Simulation summary

formula; space group; system; functional; remark; result
RbNaHI; P4mm; -; DFT-PBE; -; "elastic constant C11 23.49 GPa; elastic constant C12 5.07 GPa; elastic constant C13 4.25 GPa; elastic constant C33 24.57 GPa; elastic constant C44 0.16 GPa"
W2SSe2Te; P3m1; P3m1 ordering, 13% unlike pairs; rev-vdW-DF2; doubtful: a label or description may not fit the structure that was computed; energy relative to the P3m1 order with 22% unlike pairs -5.597 meV/atom
NbSi7C8; P3m1; -; PET-OMAD-S (machine-learned potential); -; volume 10.8 Å³/atom
SnWO5 (tin tungsten oxide); Pm; sheared by +1.5% between the [001] and [010] axes; HSE06@PBE; doubtful: the cells may differ in a second way, such as a distortion that only some of them made, so their differences needn't come from the stated change; calculated smallest direct gap 2.972 eV